{"compound": "monoclinic Nb₄TaVC₂N₄", "space_group": "Cm", "method": "DFT (PBEsol)", "DOS within ~0.4 eV of E_F [states/eV per atom]": 0.468, "ΔH_mix relative to Nb₂VCN₂ (Amm2) and Nb₂TaCN₂ (Amm2) [meV/atom]": 1.904}
{"compound": "rhombohedral PbSn", "space_group": "R3̄m", "system": "Ag_Pb defect, 1/16 substitution", "method": "DFT (PBEsol)", "remark": "doubtful: the k-mesh, or the interpolation on it, may be too coarse", "DOS within ~0.4 eV of E_F [states/eV per atom]": 0.618}